Crystal, Case, Theory, Remark, Thermodynamic threshold energy at 0 K [eV]
gas-phase dissociative ionization e⁻ + LaCl3(NCMe) → LaCl3⁺ + MeCN + 2 e⁻, NCMe: acetonitrile, PBE0-D3(BJ)//ωB97X-D3(BJ), not checked against measurements, 11.08